formula & symmetry & system & theory & remark & result \\
\hline
tetragonal ordered MgS$_{0.2}$Te$_{0.8}$ & I$\bar{4}$m2 & - & DFT-PBEsol & - & hole mass (harmonic mean over directions) 0.458 m_e; shear modulus (Hill average) 12.16 GPa; Young's modulus (Hill average) 33.05 GPa; elastic constant C11 61.25 GPa; elastic constant C12 26.16 GPa \\
monoclinic ordered Hf$_{0.5}$Zr$_{0.25}$Ti$_{0.25}$Se$_2$ & C2/m & - & r2SCAN+D3(BJ) & - & hole mass (harmonic mean over directions) 0.234 m_e \\
Ba2SiTeS3 & Cc & - & DFT-PBEsol & - & hole mass (harmonic mean over directions) 0.550 m_e; energy of mixing from Ba2SiS4 and Ba2SiTe4 in the Ama2 structure -11.62 meV/atom \\
orthorhombic BaPb$_3$Mg$_2$F$_{12}$ & Amm2 & - & DFT-r2SCAN & - & hole mass (harmonic mean over directions) 1.841 m_e \\
rhombohedral HfPt$_2$S$_6$ & R$\bar{3}$ & sheet, N = 3 layers & vdW-DF3-opt1 & - & hole mass (harmonic mean over directions) 0.839 m_e \\
rhombohedral ordered SrZn$_{0.25}$Hg$_{0.75}$O$_2$ & R$\bar{3}$m & - & DFT-r2SCAN & - & hole mass (harmonic mean over directions) 1.308 m_e; energy of mixing from SrZnO2 and SrHgO2 in the R-3m structure 6.715 meV/atom \\
monoclinic YLu$_3$Zn$_4$P$_4$O$_4$ & Pm & - & DFT-PBEsol & - & hole mass (harmonic mean over directions) 0.340 m_e; energy of mixing from LuZnPO and YZnPO in the R-3m structure 0.384 meV/atom \\
NiV2O6 & Amm2 & - & PBEsol+U & doubtful & hole mass (harmonic mean over directions) 2.093 m_e \\
monoclinic ordered WS$_{1.5}$Te$_{0.5}$ & C2/m & - & r2SCAN+D3(BJ) & - & hole mass (harmonic mean over directions) 0.791 m_e \\
tetragonal ordered Sn$_{0.75}$Si$_{0.25}$O$_2$ & P$\bar{4}$m2 & - & PBEsol+D3(BJ) & doubtful & hole mass (harmonic mean over directions) 2.910 m_e \\
monoclinic Hf$_2$Zr$_2$SnS$_{10}$ & C2/m & sheet, N = 2 layers & r2SCAN+D3(BJ) & - & hole mass (harmonic mean over directions) 0.433 m_e \\
monoclinic ordered YAgSe$_{0.75}$S$_{0.25}$Te & Pm & - & DFT-r2SCAN & - & hole mass (harmonic mean over directions) 0.841 m_e; energy of mixing from YAgSeTe and YAgSTe in the R-3m structure 3.370 meV/atom \\
tetragonal Pb$_3$Sn$_2$S$_3$Se$_2$ & I4mm & - & r2SCAN+rVV10 & doubtful: the gap is so narrow that the bands may be inverted & hole mass (harmonic mean over directions) 0.200 m_e \\
monoclinic Sn$_2$PtS$_5$Se & Cm & - & rVV10 & - & hole mass (harmonic mean over directions) 0.405 m_e; shear modulus (Hill average) 23.07 GPa; Young's modulus (Hill average) 57.98 GPa; Poisson's ratio (Hill average) 0.257 \\
trigonal ordered LiBa$_{0.5}$Sr$_{0.5}$Sb & P$\bar{3}$m1 & - & DFT (LDA) & - & hole mass (harmonic mean over directions) 0.175 m_e \\
SnGeO3 & P21/c & sheet, 2 layers & DFT (LDA) & - & hole mass (harmonic mean over directions) 1.058 m_e \\
triclinic CoRh$_3$As$_4$P$_4$ & P1 & - & optPBE-vdW & - & hole mass (harmonic mean over directions) 0.237 m_e; median energy of the optical transitions 2.741 eV \\
rhombohedral PbAt$_2$ & R$\bar{3}$m & sheet, N = 2 layers & DFT (LDA) & - & hole mass (harmonic mean over directions) 0.987 m_e \\
rhombohedral LiAuH$_2$ & R$\bar{3}$m & - & rev-vdW-DF2 & - & hole mass (harmonic mean over directions) 0.099 m_e \\
monoclinic Ga$_4$BNP$_4$ & Cm & - & DFT-PBEsol & - & hole mass (harmonic mean over directions) 0.236 m_e \\
monoclinic Y$_6$SiC$_2$I$_6$ & C2/m & - & r2SCAN+D3(BJ) & - & hole mass (harmonic mean over directions) 0.614 m_e; energy of mixing from Y2CI2 and Y2SiI2 in the R-3m structure 25.34 meV/atom \\
Sr2ZrPbO6 & R3 & - & DFT-r2SCAN & doubtful & hole mass (harmonic mean over directions) 1.161 m_e; highest zone-centre vibration of the computed cell 733.5 cm⁻¹ \\
tetragonal Sr$_2$Ca$_2$SbBiO & I4mm & - & DFT-r2SCAN & - & hole mass (harmonic mean over directions) 0.274 m_e \\
tetragonal Al$_{10}$As$_8$BiP & P$\bar{4}$ & - & DFT-PBEsol & - & hole mass (harmonic mean over directions) 0.235 m_e; energy of mixing from Al5As4Bi and Al5As4P in the I-4 structure 8.294 meV/atom \\